Relaxed structures from a DFT study of these cases:
- C on O's site with added F near the interface of amorphous HfO2 on amorphous In2O3
- C on O's site near the interface of amorphous HfO2 on amorphous In2O3

They can include metastable forms and reference structures, such as a clean host or a free molecule. Learned potentials proposed many of the starting structures, and made any amorphous part.

A periodic cell (CFHf40In52O157, charge +5), relaxed in HSE06:
251
Lattice="11 0 0 0 11 0 0 0 26.2338" pbc="T T T"
O 10.944 9.533 0.093
Hf 5.407 5.539 0.188
Hf 7.805 8.248 0.321
O 5.862 9.546 0.295
O 9.554 7.234 0.365
In 9.845 0.275 0.634
O 1.139 0.859 0.617
O 0.058 4.609 0.559
O 3.846 6.608 0.646
O 7.764 0.939 0.762
In 1.787 5.829 0.874
O 2.814 3.77 0.992
O 2.879 9.76 1.166
In 5.791 0.434 1.425
In 0.888 2.888 1.37
O 3.869 1.377 1.613
In 4.406 8.411 1.552
O 8.748 9.489 1.756
O 10.011 1.998 1.877
O 6.633 7.561 1.917
In 8.051 2.865 2.025
O 5.641 4.764 1.973
In 10.774 8.543 2.078
O 1.526 7.457 2.259
In 2.233 0.228 2.507
O 6.199 2.143 2.651
In 4.302 3.192 2.682
O 8.439 4.77 2.845
O 1.21 4.968 2.96
O 1.475 2.068 3.29
In 6.773 5.948 3.276
O 0.343 10.302 3.266
O 5.688 10.298 3.277
In 7.445 9.158 3.364
In 10.268 5.388 3.517
O 4.275 7.711 3.538
O 9.921 7.467 3.677
In 10.418 1.491 3.899
In 2.456 6.631 3.93
O 8.39 2.056 4.104
O 3.618 4.621 4.189
O 2.826 10.697 4.527
In 6.459 1.055 4.568
O 4.449 2.123 4.62
O 10.57 3.539 4.704
In 1.715 3.703 4.664
O 7.194 7.543 4.669
In 4.318 9.235 4.978
O 7.916 10.417 4.951
O 6.58 5.008 5.155
In 1.03 9.811 5.289
In 8.443 3.644 5.511
O 2.395 8.174 5.523
In 9.122 7.604 5.616
O 10.709 0.551 5.719
In 4.943 3.864 5.73
O 9.382 5.578 5.669
O 1.518 5.669 5.686
In 3.351 1.059 6.101
O 6.789 2.51 6.178
O 5.211 10.887 6.235
O 1.854 2.608 6.49
In 6.289 6.67 6.481
O 10.46 8.932 6.488
In 9.032 10.605 6.628
O 4.844 8.198 6.836
In 10.928 4.998 6.96
In 2.805 6.783 7.144
O 4.608 5.489 7.196
O 7.67 8.144 7.283
O 1.977 10.877 7.341
O 4.31 2.655 7.376
O 9.83 3.143 7.377
In 0.357 1.5 7.5
In 6.046 1.611 7.892
In 5.973 9.597 7.926
O 7.526 0.096 8.038
O 7.593 5.232 8.026
O 1.692 4.98 8.203
O 10.317 6.612 8.301
O 10.184 10.939 8.422
In 2.82 3.346 8.577
In 0.146 8.872 8.593
O 1.872 7.66 8.779
O 4.616 0.421 8.986
In 5.76 4.853 9.034
In 8.307 7.017 8.957
In 8.663 3.561 9.105
O 6.706 2.921 9.306
O 1.49 1.908 9.374
In 2.573 10.872 9.373
O 6.171 6.837 9.645
In 0.769 5.942 9.769
O 9.376 8.685 9.811
In 8.625 10.763 9.927
O 4.055 4.294 9.99
O 10.381 4.318 9.985
O 6.558 9.715 10.063
O 1.047 9.864 10.348
O 9.158 1.851 10.639
O 3.805 9.545 10.71
In 0.229 2.721 10.918
In 5.194 0.181 10.97
In 5.401 8.121 11.007
O 8.532 6.415 11.056
O 7.62 4.406 11.16
F 3.312 1.152 11.526
O 1.613 4.531 11.503
O 0.612 7.101 11.504
C 7.737 5.597 11.637
In 2.112 8.666 11.711
In 9.758 8.219 11.83
In 3.645 4.964 11.884
O 8.857 10.196 12.003
O 3.905 7.004 12.063
O 6.566 0.951 12.268
In 7.958 2.55 12.278
O 0.66 1.746 12.702
O 7.087 5.933 12.668
In 0.337 5.498 12.933
O 4.366 3.381 13.042
O 5.758 8.881 12.952
O 9.847 4.046 13.138
O 0.184 9.124 13.235
In 2.704 2.211 13.312
In 10.313 10.997 13.348
In 7.197 10.251 13.412
O 9.585 6.942 13.521
O 2.99 8.999 13.551
O 9.031 1.644 13.915
O 1.445 3.888 14.215
In 8.46 5.303 14.249
O 3.949 5.606 14.221
Hf 4.402 7.636 14.159
O 7.094 3.584 14.253
Hf 10.901 2.676 14.649
O 8.902 9.594 14.628
O 3.644 0.984 14.662
In 2.283 10.421 14.829
Hf 5.062 3.943 14.907
O 0.682 6.375 14.852
O 0.526 0.66 15.01
Hf 10.494 8.128 15.033
O 6.073 7.251 15.132
O 6.858 0.264 15.309
Hf 2.319 5.447 15.604
Hf 7.803 2.154 15.664
O 9.449 3.7 15.691
O 1.114 8.99 15.75
O 3.38 3.642 15.943
O 3.223 7.212 16.025
O 8.572 6.199 16.171
O 5.792 2.469 16.275
O 3.76 9.784 16.308
Hf 4.85 0.477 16.472
O 9.253 0.942 16.497
Hf 8.286 10.136 16.539
O 0.747 2.579 16.627
O 5.695 5.088 16.593
Hf 6.724 6.893 16.923
O 9.737 8.754 16.872
O 6.913 8.844 17.102
Hf 2.29 8.53 17.319
Hf 0.047 0.929 17.529
Hf 9.175 4.648 17.475
O 1.821 5.077 17.468
O 7.935 3.067 17.559
O 3.407 1.117 17.692
Hf 2.47 3.085 17.763
O 6.107 0.06 17.96
O 1.083 10.295 18.047
Hf 6.165 3.862 18.09
O 0.711 7.447 18.129
O 7.525 5.468 18.397
O 4.327 3.378 18.558
O 8.645 10.313 18.645
O 10.571 4.534 18.825
O 1.391 1.693 19.035
O 5.782 7.563 18.991
Hf 10.134 8.649 18.958
O 9.982 1.679 19.061
O 3.046 9.147 19.091
Hf 6.661 9.498 19.109
Hf 1.259 5.875 19.415
O 8.369 7.798 19.406
Hf 2.735 0.121 19.461
O 3.076 6.544 19.573
O 2.122 3.901 19.692
O 6.028 4.413 20.15
Hf 0.179 3.017 20.23
Hf 7.082 6.444 20.341
O 5.005 9.984 20.332
O 10.486 9.976 20.416
Hf 8.959 0.565 20.457
Hf 4.057 7.959 20.513
O 3.842 1.482 20.629
O 7.18 1.736 20.63
Hf 4.123 3.508 20.569
O 0.092 7.442 20.576
O 7.395 10.181 20.99
O 8.511 5.13 21.145
O 0.326 4.915 21.263
O 1.891 10.727 21.313
O 9.567 2.473 21.386
O 5.52 7.005 21.526
Hf 5.698 0.56 21.574
Hf 7.45 3.464 21.79
O 3.265 4.679 21.929
Hf 0.814 9.066 21.863
O 1.121 2.451 22.01
O 7.948 7.467 22.041
O 2.682 8.039 22.014
Hf 9.917 6.417 22.09
O 5.36 2.792 22.191
O 9.346 0.146 22.428
O 10.034 8.489 22.788
O 4.248 10.961 22.81
Hf 2.474 1.045 22.927
Hf 8.13 9.564 22.924
O 6.474 4.895 22.994
Hf 1.403 4.404 23.059
O 0.687 6.463 23.233
Hf 10.239 1.796 23.336
O 6.792 0.288 23.436
O 8.19 2.802 23.498
Hf 4.487 4.392 23.547
Hf 6.556 6.853 23.508
O 6.239 8.855 23.632
O 2.992 2.841 23.824
O 0.822 0.609 23.904
O 1.187 9.034 23.918
O 10.8 3.672 24.047
O 9.233 6.253 24.06
O 4.671 6.414 24.106
Hf 2.643 7.31 24.075
O 2.617 5.244 24.422
Hf 5.072 10.309 24.585
Hf 10.512 7.913 24.842
O 3.178 0.471 24.933
O 3.561 8.936 24.919
O 8.619 9.068 24.87
O 9.365 1.137 25.034
Hf 7.457 1.837 25.122
O 5.069 3.859 25.424
In 9.52 4.724 25.452
O 5.546 1.142 25.57
O 6.871 6.651 25.581
O 1.315 7.294 25.666
Hf 1.853 10.133 25.65
In 3.626 2.285 25.893
O 7.953 3.575 26.176

A periodic cell (CFHf40In52O157, charge +3), relaxed in HSE06:
251
Lattice="11 0 0 0 11 0 0 0 26.2338" pbc="T T T"
Hf 5.322 5.552 0.14
O 10.927 9.527 0.069
O 9.521 7.215 0.303
Hf 7.784 8.24 0.288
O 5.813 9.542 0.288
O 1.127 0.886 0.548
O 10.962 4.607 0.534
In 9.816 0.248 0.596
O 3.764 6.615 0.645
O 7.74 0.908 0.732
In 1.708 5.812 0.855
O 2.74 3.761 0.971
O 2.811 9.774 1.128
In 0.819 2.888 1.334
In 5.753 0.436 1.396
In 4.338 8.428 1.502
O 3.826 1.376 1.592
O 8.734 9.479 1.728
O 9.975 1.959 1.851
O 5.57 4.787 1.948
O 6.637 7.587 1.924
In 8.025 2.852 1.975
In 10.743 8.539 2.039
O 1.476 7.443 2.251
In 2.188 0.229 2.474
O 6.165 2.153 2.606
In 4.26 3.199 2.643
O 8.384 4.739 2.859
O 1.158 4.954 2.936
In 6.722 5.946 3.246
O 1.424 2.055 3.261
In 7.423 9.136 3.337
O 0.307 10.297 3.252
O 5.677 10.308 3.254
In 10.222 5.383 3.491
O 4.237 7.717 3.488
O 9.859 7.459 3.638
In 10.376 1.445 3.877
In 2.426 6.612 3.903
O 8.35 2.015 4.059
O 3.562 4.619 4.169
In 6.427 1.035 4.524
O 2.795 10.677 4.496
O 4.405 2.123 4.577
In 1.657 3.682 4.644
O 10.514 3.508 4.652
O 7.148 7.526 4.665
In 4.298 9.217 4.946
O 7.909 10.38 4.93
O 6.54 4.99 5.123
In 1.009 9.794 5.286
In 8.408 3.628 5.449
O 2.376 8.145 5.493
O 9.363 5.558 5.648
In 9.081 7.584 5.594
O 10.674 0.527 5.714
In 4.9 3.853 5.701
O 1.459 5.643 5.666
In 3.322 1.042 6.067
O 6.76 2.494 6.13
O 5.196 10.875 6.168
O 1.807 2.576 6.466
In 6.272 6.638 6.478
O 10.438 8.891 6.467
In 9.006 10.564 6.62
O 4.829 8.182 6.8
In 10.887 4.973 6.972
In 2.774 6.736 7.115
O 4.583 5.469 7.17
O 4.275 2.625 7.332
O 9.799 3.102 7.331
O 7.66 8.098 7.288
O 1.947 10.855 7.303
In 0.32 1.466 7.511
In 6.024 1.579 7.827
In 5.944 9.568 7.902
O 7.498 0.056 8.023
O 7.569 5.182 7.99
O 1.683 4.936 8.182
O 10.276 6.566 8.323
O 10.152 10.88 8.416
In 2.779 3.275 8.57
In 0.091 8.803 8.592
O 1.825 7.62 8.716
O 4.583 0.352 8.863
In 5.772 4.811 9.024
In 8.257 6.966 8.992
In 8.659 3.477 9.078
O 6.703 2.834 9.285
In 2.508 10.844 9.349
O 1.445 1.856 9.39
O 6.147 6.802 9.637
In 0.768 5.887 9.769
O 9.345 8.635 9.846
O 4.1 4.135 9.934
O 10.384 4.232 9.927
In 8.599 10.686 9.946
O 6.514 9.655 10.032
O 1.028 9.774 10.325
O 9.132 1.765 10.635
O 3.773 9.66 10.735
In 5.174 0.215 10.845
In 5.308 8.1 10.989
In 0.198 2.745 11.079
O 7.634 4.358 11.097
O 8.499 6.38 11.099
O 1.642 4.511 11.444
O 3.602 6.992 11.442
F 3.486 1.424 11.46
O 0.582 7.067 11.481
In 3.657 5.02 11.726
C 8.101 5.359 11.737
In 2.151 8.571 11.655
In 9.803 8.185 11.885
O 8.813 10.1 12.055
O 6.53 0.768 12.212
In 7.851 2.37 12.212
O 0.859 1.708 12.779
O 10.194 3.916 12.964
In 0.517 5.537 12.985
O 5.764 8.612 12.988
O 4.447 3.701 13.088
In 2.873 2.384 13.297
O 0.198 9.118 13.332
In 7.127 10.07 13.411
O 3.041 8.945 13.505
In 10.174 10.875 13.538
O 9.7 6.923 13.574
O 9.153 1.651 13.863
In 8.574 5.149 13.861
O 7.118 3.329 13.965
O 1.594 3.942 14.239
O 4.164 6.032 14.32
O 3.575 0.952 14.552
Hf 0.024 2.672 14.575
Hf 4.459 8.079 14.687
O 8.807 9.435 14.715
In 2.156 10.375 14.688
O 0.869 6.433 14.838
Hf 5.357 4.329 14.869
O 6.916 5.74 14.871
O 6.858 0.355 15.116
O 0.457 0.584 15.112
Hf 10.492 8.034 15.214
O 9.497 3.799 15.507
Hf 7.862 2.193 15.583
Hf 2.506 5.541 15.624
O 6.213 8.374 15.64
O 1.205 8.887 15.765
O 3.563 3.794 15.894
O 3.849 9.764 15.997
Hf 4.846 0.58 16.193
O 5.884 2.633 16.195
O 9.18 6.543 16.309
O 3.339 7.259 16.339
O 9.127 0.892 16.518
O 0.762 2.537 16.578
Hf 7.053 6.849 16.592
Hf 8.082 10.111 16.565
O 5.564 5.383 16.846
O 10.024 9.393 16.967
Hf 9.325 4.758 17.348
Hf 0.078 0.79 17.404
O 7.994 3.238 17.433
O 1.815 5.075 17.42
Hf 2.268 8.572 17.444
O 6.214 10.709 17.451
O 3.601 1.154 17.591
Hf 2.532 3.106 17.667
O 7.746 8.41 17.756
O 1.487 10.424 17.934
Hf 6.206 3.992 18.056
O 0.667 7.502 18.139
O 7.639 5.598 18.301
O 4.377 3.379 18.552
O 10.609 4.483 18.771
O 8.449 10.411 18.802
O 1.478 1.699 18.911
Hf 9.96 8.628 18.9
O 10.071 1.564 19.021
Hf 6.54 9.688 19.149
O 3.194 9.066 19.232
Hf 2.907 0.158 19.424
Hf 1.211 5.845 19.406
O 5.818 7.844 19.432
O 2.117 3.895 19.636
O 3.127 6.323 19.61
O 8.981 7.252 19.926
O 4.966 10.765 19.905
Hf 0.223 2.945 20.138
O 6.071 4.499 20.102
Hf 7.097 6.427 20.327
O 10.478 9.929 20.295
Hf 8.931 0.605 20.433
Hf 4.069 3.636 20.523
O 7.194 1.8 20.589
O 0.439 7.462 20.649
Hf 4.011 7.683 20.599
O 3.62 1.686 20.818
O 7.189 10.225 21.06
O 0.288 4.928 21.174
O 1.917 10.724 21.22
O 9.582 2.479 21.323
O 8.43 5.13 21.286
Hf 5.638 0.764 21.57
O 5.462 6.714 21.643
Hf 7.448 3.482 21.833
Hf 0.834 9.096 21.809
O 3.201 4.726 21.938
Hf 9.866 6.548 21.881
O 1.072 2.471 21.988
O 5.368 2.846 22.137
O 7.808 7.568 22.052
O 2.733 8.019 22.115
O 9.311 0.129 22.375
O 9.999 8.528 22.687
O 4.256 10.894 22.723
Hf 2.492 1.07 22.817
Hf 8.044 9.57 22.914
Hf 1.309 4.45 23.016
O 6.478 4.787 23.194
Hf 10.24 1.775 23.278
O 0.551 6.433 23.253
O 6.768 0.305 23.483
O 8.22 2.736 23.474
Hf 6.596 6.779 23.529
Hf 4.432 4.399 23.56
O 6.197 8.809 23.702
O 0.828 0.564 23.793
O 2.986 2.832 23.791
O 1.146 8.992 23.901
O 10.769 3.644 24.038
O 9.087 6.29 23.956
Hf 2.618 7.306 24.116
O 4.671 6.374 24.226
O 2.551 5.241 24.397
Hf 5.044 10.302 24.557
O 3.167 0.463 24.846
Hf 10.465 7.87 24.752
O 8.608 9.067 24.841
O 3.519 8.937 24.943
O 9.368 1.095 24.994
Hf 7.45 1.782 25.092
O 4.97 3.843 25.445
In 9.453 4.747 25.358
O 5.51 1.137 25.563
O 6.858 6.622 25.629
Hf 1.805 10.155 25.575
O 1.246 7.269 25.655
In 3.555 2.261 25.865
O 7.939 3.542 26.132

A periodic cell (CFHf40In52O157, charge +3), relaxed in HSE06:
251
Lattice="11 0 0 0 11 0 0 0 26.2338" pbc="T T T"
O 10.869 9.507 0.045
Hf 5.474 5.558 0.305
O 9.494 7.196 0.34
Hf 7.694 8.136 0.266
O 5.773 9.489 0.314
O 10.917 4.553 0.529
In 9.793 0.22 0.621
O 1.047 0.853 0.551
O 3.773 6.485 0.552
O 7.723 0.834 0.734
In 1.722 5.697 0.708
O 2.681 3.686 0.983
O 2.737 9.766 1.114
In 0.761 2.84 1.327
In 5.713 0.374 1.394
In 4.191 8.338 1.367
O 3.787 1.325 1.619
O 6.422 7.201 1.649
O 8.615 9.326 1.755
O 9.906 1.942 1.884
In 10.682 8.392 1.926
In 7.97 2.866 1.989
O 5.552 4.648 2.073
O 1.476 7.373 2.067
In 2.112 0.197 2.462
O 6.136 2.068 2.604
In 4.214 3.107 2.701
O 8.327 4.744 2.915
O 1.123 4.918 2.943
O 0.175 10.256 3.129
O 1.373 2.013 3.257
O 5.591 10.276 3.309
In 6.611 5.895 3.366
O 4.114 7.666 3.372
In 7.373 9.21 3.372
In 10.185 5.319 3.538
In 2.29 6.591 3.788
O 10.173 7.44 3.786
In 10.311 1.44 3.899
O 8.287 2.065 4.086
O 3.561 4.482 4.23
In 6.41 1.048 4.51
O 7.231 7.524 4.451
O 2.619 10.638 4.537
In 1.622 3.646 4.628
O 4.429 1.971 4.684
O 10.488 3.452 4.698
In 4.177 9.141 4.838
O 7.831 10.463 4.963
In 0.767 9.671 5.084
O 6.511 4.963 5.347
O 2.192 8.111 5.386
In 8.381 3.59 5.527
O 1.393 5.591 5.633
In 9.061 7.539 5.556
O 10.62 0.517 5.726
O 9.319 5.502 5.67
In 4.879 3.705 5.816
In 3.172 0.938 6.144
O 6.755 2.37 6.257
O 4.881 10.611 6.35
O 1.819 2.615 6.462
O 4.65 7.799 6.495
O 10.39 8.969 6.571
In 8.879 10.57 6.705
In 6.186 6.396 6.935
In 2.805 6.634 6.876
In 10.837 5.061 7.02
O 7.772 7.747 7.114
O 4.354 5.183 7.287
O 9.703 3.227 7.427
In 0.276 1.639 7.49
O 4.215 2.377 7.472
O 1.791 10.931 7.664
In 5.976 1.295 7.846
In 5.09 9.294 8.036
O 7.363 10.77 8.14
O 1.662 5.202 8.218
O 10.03 0.228 8.429
O 10.296 6.603 8.388
In 2.95 3.635 8.507
O 7.376 5.198 8.618
In 0.253 9.449 8.572
O 2.253 7.824 8.752
In 8.342 7.213 9.038
O 4.612 0.143 9.126
O 6.114 7.759 9.064
In 8.631 3.461 9.271
C 3.334 8.321 9.254
O 1.433 2.27 9.363
O 6.58 2.495 9.529
In 2.574 0.474 9.649
O 9.528 8.914 9.746
In 0.627 5.905 9.865
In 5.982 4.556 10.006
In 8.552 10.879 10.018
O 10.282 4.345 10.093
O 4.008 4.308 10.187
O 1.276 10.013 10.36
O 3.524 8.195 10.515
O 9.186 1.883 10.675
In 5.506 1.068 10.888
O 6.637 10.271 10.868
In 5.907 8.31 11.026
In 0.224 2.81 11.139
O 7.849 7.298 11.202
O 3.521 1.277 11.361
O 7.462 4.382 11.485
O 1.546 4.749 11.511
F 5.341 6.2 11.526
O 0.463 7.183 11.468
In 9.627 8.299 11.843
In 1.796 8.754 11.917
In 3.503 5.135 12.072
O 8.931 10.29 12.115
In 8.211 2.7 12.493
O 6.618 1.358 12.563
O 0.932 1.636 12.767
In 7.606 5.949 12.846
O 10.152 3.71 12.907
In 0.159 5.508 13.015
O 5.788 8.732 13.037
In 2.977 2.186 13.148
O 4.465 3.649 13.162
In 7.053 10.401 13.198
O 0.155 9.027 13.305
O 9.442 6.798 13.394
O 3.111 9.124 13.409
In 10.167 10.802 13.709
O 3.525 6.275 13.819
O 9.236 1.603 14.043
O 1.601 3.931 14.162
O 7.297 3.514 14.332
O 6.286 6.032 14.416
O 3.653 0.951 14.628
Hf 0.123 2.622 14.59
Hf 4.501 8.042 14.582
O 8.84 9.34 14.693
In 2.225 10.391 14.805
Hf 5.443 4.126 14.901
O 0.623 6.306 14.88
O 6.927 0.292 15.154
O 0.509 0.522 15.156
Hf 10.403 7.948 15.232
Hf 2.395 5.481 15.498
O 6.205 8.401 15.602
Hf 7.987 2.129 15.709
O 9.712 3.547 15.741
O 1.194 8.795 15.708
O 3.596 3.853 15.885
O 3.853 9.674 16.015
Hf 4.93 0.545 16.233
O 9.025 6.431 16.166
O 3.417 7.125 16.222
O 5.917 2.505 16.286
Hf 7.04 6.822 16.459
Hf 8.069 9.966 16.542
O 9.202 0.701 16.606
O 0.985 2.438 16.552
O 5.759 5.221 16.692
O 9.919 9.003 16.968
Hf 9.343 4.715 17.314
Hf 2.356 8.502 17.346
Hf 0.161 0.819 17.44
O 1.812 5.039 17.375
O 8.053 3.16 17.549
O 6.282 10.713 17.502
O 3.648 1.094 17.622
Hf 2.603 3.111 17.664
O 7.508 8.318 17.712
O 1.441 10.334 17.917
Hf 6.283 3.933 18.096
O 0.778 7.434 18.102
O 7.621 5.585 18.292
O 4.429 3.38 18.566
O 10.632 4.453 18.745
O 8.543 10.228 18.836
O 1.516 1.664 18.935
O 10.093 1.544 19.037
Hf 10.14 8.582 18.988
O 3.215 9.019 19.16
Hf 6.58 9.633 19.159
Hf 2.937 0.112 19.415
Hf 1.252 5.801 19.353
O 5.811 7.835 19.495
O 2.15 3.87 19.627
O 3.168 6.265 19.599
O 9.018 7.25 19.901
O 4.973 10.7 19.932
Hf 0.239 2.927 20.138
O 6.123 4.454 20.123
Hf 7.131 6.399 20.277
Hf 8.961 0.551 20.437
O 10.56 9.964 20.356
Hf 4.103 3.628 20.546
O 7.222 1.778 20.599
O 0.446 7.493 20.575
Hf 4.015 7.66 20.573
O 3.664 1.666 20.803
O 0.297 4.914 21.144
O 7.212 10.221 21.068
O 1.978 10.698 21.234
O 9.612 2.443 21.339
O 8.448 5.119 21.293
Hf 5.655 0.746 21.558
O 5.452 6.627 21.577
Hf 7.453 3.473 21.849
Hf 0.871 9.088 21.825
Hf 9.901 6.526 21.865
O 1.107 2.458 21.983
O 3.214 4.692 21.97
O 7.804 7.547 22.042
O 5.387 2.821 22.15
O 2.757 8.043 22.098
O 9.305 0.109 22.395
O 10.003 8.503 22.679
O 4.272 10.911 22.747
Hf 2.513 1.069 22.815
Hf 8.041 9.542 22.918
Hf 1.333 4.44 22.995
O 0.678 6.456 23.129
O 6.467 4.769 23.204
Hf 10.25 1.756 23.281
Hf 6.471 6.79 23.43
O 6.782 0.295 23.52
O 8.238 2.743 23.505
Hf 4.437 4.39 23.625
O 6.148 8.822 23.66
O 0.844 0.546 23.791
O 3.024 2.808 23.814
O 9.267 6.238 23.946
O 1.131 8.988 23.903
O 10.799 3.619 24.025
O 4.576 6.413 24.087
Hf 2.592 7.274 24.082
O 2.509 5.199 24.456
Hf 5.014 10.292 24.56
Hf 10.438 7.854 24.741
O 8.554 8.995 24.837
O 3.156 0.457 24.872
O 9.381 1.087 25.012
O 3.483 8.918 24.971
Hf 7.453 1.733 25.092
In 9.435 4.673 25.32
O 4.98 3.896 25.525
O 6.894 6.549 25.456
Hf 1.757 10.166 25.544
O 5.496 1.124 25.587
O 1.19 7.216 25.609
In 3.579 2.267 25.881
O 7.902 3.521 26.159

A periodic cell (CFHf40In52O157, charge +4, net moment 1 μB), relaxed in HSE06:
251
Lattice="11 0 0 0 11 0 0 0 26.2338" pbc="T T T"
O 10.853 9.486 0.054
Hf 7.687 8.125 0.248
Hf 5.487 5.525 0.312
O 5.786 9.492 0.308
O 9.49 7.197 0.37
O 10.928 4.51 0.513
In 1.784 5.577 0.538
In 9.76 0.194 0.603
O 1.058 0.794 0.554
O 3.782 6.447 0.604
O 7.712 0.836 0.718
O 2.678 3.621 0.989
O 2.645 9.603 1.194
In 0.74 2.766 1.262
In 4.276 8.324 1.348
In 5.732 0.369 1.393
O 3.788 1.264 1.618
O 6.4 7.206 1.642
O 8.581 9.35 1.744
O 9.893 1.907 1.87
In 10.601 8.428 1.933
In 7.968 2.878 1.989
O 5.56 4.63 2.087
O 1.447 7.313 2.084
In 2.113 0.174 2.464
O 6.14 2.059 2.602
In 4.213 3.08 2.691
O 8.331 4.777 2.869
O 1.155 5.142 2.875
O 0.182 10.238 3.126
O 1.381 2.047 3.217
O 5.584 10.282 3.31
In 6.617 5.905 3.364
O 4.152 7.689 3.37
In 7.37 9.229 3.385
In 10.18 5.358 3.504
In 2.451 6.545 3.847
O 10.168 7.466 3.766
In 10.31 1.461 3.889
O 8.291 2.112 4.09
O 3.544 4.52 4.196
O 7.257 7.533 4.441
In 6.405 1.073 4.52
O 2.618 10.656 4.538
O 10.516 3.503 4.586
In 1.62 3.668 4.606
O 4.414 2.021 4.667
In 4.191 9.174 4.844
O 7.836 10.502 4.949
In 0.779 9.678 5.091
O 6.517 4.99 5.345
O 2.217 8.11 5.37
In 8.382 3.622 5.534
O 1.423 5.586 5.643
In 9.075 7.546 5.559
O 10.614 0.532 5.706
O 9.352 5.512 5.654
In 4.88 3.74 5.816
In 3.167 0.964 6.142
O 6.746 2.398 6.249
O 4.895 10.663 6.328
O 1.799 2.622 6.426
O 4.673 7.845 6.496
O 10.397 8.98 6.559
In 8.87 10.573 6.701
In 2.817 6.673 6.91
In 10.858 5.083 7.032
In 6.191 6.424 6.955
O 7.789 7.768 7.113
O 4.364 5.219 7.275
O 9.707 3.244 7.386
In 0.276 1.642 7.482
O 4.205 2.415 7.455
O 1.779 10.943 7.649
In 5.97 1.329 7.842
In 5.159 9.339 8.034
O 7.324 10.754 8.12
O 1.681 5.229 8.23
O 10.006 0.238 8.412
O 10.313 6.629 8.387
In 2.952 3.65 8.527
O 7.389 5.205 8.611
In 0.245 9.459 8.575
O 2.288 7.866 8.743
In 8.351 7.221 9.043
O 4.609 0.18 9.106
O 6.128 7.753 9.058
C 3.37 8.365 9.247
O 1.434 2.278 9.347
In 8.636 3.46 9.254
O 6.588 2.51 9.521
In 2.572 0.481 9.642
O 9.525 8.928 9.747
In 0.63 5.914 9.876
O 10.301 4.335 10.047
In 5.997 4.574 10.013
In 8.54 10.883 10.02
O 4.022 4.315 10.191
O 1.271 10.026 10.353
O 3.548 8.245 10.51
O 9.185 1.887 10.663
O 6.625 10.275 10.846
In 5.501 1.077 10.883
In 5.909 8.31 11.025
In 0.224 2.815 11.136
O 7.855 7.302 11.205
O 3.517 1.281 11.354
O 7.473 4.394 11.487
O 1.548 4.754 11.51
F 5.338 6.209 11.525
O 0.467 7.194 11.471
In 9.628 8.307 11.85
In 1.799 8.768 11.911
In 3.505 5.135 12.079
O 8.92 10.295 12.117
In 8.211 2.705 12.491
O 6.621 1.36 12.552
O 0.935 1.646 12.764
O 10.151 3.717 12.895
In 7.613 5.955 12.855
In 0.168 5.512 13.026
O 5.792 8.734 13.037
In 2.978 2.184 13.146
O 4.464 3.645 13.164
In 7.046 10.406 13.2
O 0.158 9.04 13.301
O 9.45 6.803 13.399
O 3.112 9.12 13.411
In 10.159 10.805 13.715
O 3.532 6.271 13.829
O 9.236 1.609 14.041
O 1.596 3.942 14.164
O 7.292 3.512 14.332
O 6.289 6.035 14.422
O 3.653 0.949 14.627
Hf 0.123 2.626 14.589
Hf 4.505 8.043 14.585
O 8.839 9.339 14.694
In 2.222 10.39 14.8
Hf 5.441 4.127 14.903
O 0.625 6.31 14.891
O 6.922 0.295 15.154
O 0.508 0.527 15.155
Hf 10.399 7.947 15.234
Hf 2.396 5.483 15.505
O 6.211 8.405 15.606
Hf 7.985 2.131 15.71
O 9.71 3.55 15.74
O 1.188 8.8 15.711
O 3.592 3.85 15.89
O 3.849 9.676 16.017
Hf 4.928 0.546 16.233
O 9.024 6.429 16.172
O 3.418 7.128 16.227
O 5.915 2.506 16.292
Hf 7.037 6.819 16.461
Hf 8.062 9.962 16.541
O 9.198 0.696 16.605
O 0.98 2.443 16.554
O 5.757 5.22 16.696
O 9.914 9 16.973
Hf 9.344 4.712 17.317
Hf 2.354 8.507 17.341
Hf 0.157 0.819 17.434
O 1.817 5.041 17.388
O 6.277 10.709 17.502
O 3.646 1.097 17.625
O 8.054 3.159 17.552
Hf 2.602 3.109 17.665
O 7.506 8.313 17.721
O 1.441 10.337 17.919
Hf 6.279 3.928 18.097
O 0.78 7.436 18.115
O 7.619 5.581 18.298
O 4.423 3.385 18.575
O 10.631 4.452 18.758
O 8.538 10.223 18.843
O 1.512 1.664 18.937
O 10.089 1.537 19.04
Hf 10.135 8.577 18.988
O 3.209 9.009 19.163
Hf 6.575 9.627 19.157
Hf 2.932 0.111 19.406
Hf 1.252 5.797 19.357
O 5.809 7.829 19.507
O 2.142 3.865 19.642
O 3.174 6.236 19.633
O 9.024 7.237 19.911
O 4.965 10.697 19.929
Hf 0.234 2.921 20.137
O 6.122 4.448 20.132
Hf 7.132 6.391 20.272
Hf 8.955 0.544 20.435
O 10.556 9.954 20.362
Hf 4.088 3.64 20.549
O 7.215 1.773 20.606
O 0.45 7.484 20.593
Hf 4.013 7.657 20.573
O 3.666 1.67 20.802
O 7.2 10.213 21.073
O 0.292 4.908 21.166
O 1.978 10.693 21.234
O 9.608 2.435 21.341
O 8.442 5.115 21.306
Hf 5.64 0.747 21.545
O 5.448 6.614 21.584
Hf 7.449 3.468 21.848
Hf 0.866 9.087 21.826
Hf 9.902 6.518 21.866
O 1.105 2.452 21.99
O 3.204 4.685 22.013
O 7.803 7.537 22.053
O 2.762 8.043 22.109
O 5.378 2.822 22.162
O 9.296 0.097 22.396
O 10.007 8.491 22.692
Hf 2.499 1.05 22.815
O 4.269 10.908 22.751
Hf 8.038 9.528 22.914
Hf 1.326 4.425 23.004
O 6.467 4.752 23.228
O 0.686 6.445 23.159
Hf 10.25 1.739 23.272
Hf 6.454 6.777 23.422
O 6.781 0.281 23.531
O 8.241 2.747 23.51
Hf 4.449 4.353 23.635
O 6.147 8.806 23.672
O 0.832 0.522 23.778
O 3.025 2.78 23.834
O 1.137 8.969 23.913
O 10.804 3.594 24.037
O 9.28 6.223 23.965
O 4.558 6.379 24.095
Hf 2.597 7.263 24.072
O 2.473 5.177 24.528
Hf 5.016 10.286 24.548
Hf 10.441 7.833 24.745
O 8.561 8.982 24.839
O 3.141 0.402 24.895
O 9.377 1.087 25.011
O 3.499 8.882 25
Hf 7.444 1.723 25.077
In 9.421 4.631 25.303
O 4.968 3.872 25.545
O 6.886 6.539 25.456
O 5.486 1.114 25.581
O 1.213 7.242 25.648
Hf 1.764 10.095 25.571
In 3.584 2.217 25.877
O 7.881 3.521 26.162
